Simulation summary

Formula  Space group  System  Method  γ_surf [J/m^2]
CoGa₄IrSc₂(010) surface  Amm2  10.2 Å thick  PET-OMat-S (machine-learned potential)  1.45